Ag3RbO2 (space group I-4m2); r2SCAN; density 5.37 g/cm³; cohesive energy 2.91 eV/atom